{"compound": "Zn on Hf's site near the interface of amorphous HfO2 on amorphous InGaZn4O7", "system": "1.0 Å into the amorphous HfO2 from interface 1, at a site bonded to 5 O", "method": "HSE06 hybrid DFT", "remark": "one site in one model; a metastable level; this method missed its lab check; includes rebonding", "E − EV of amorphous InGaZn₄O₇ for the vertical -1 → -2 transition [eV]": 3.28, "structural relaxation energy after vertical charging, q = -1 to q = -2 [eV]": 1.83, "E − EV of amorphous InGaZn₄O₇ for the vertical -2 → -1 transition [eV]": 0.27, "structural relaxation energy after vertical charging, q = -2 to q = -1 [eV]": 1.18, "configuration-coordinate difference ΔQ between the -1 and -2 charge states [amu^½ Å]": 9.6}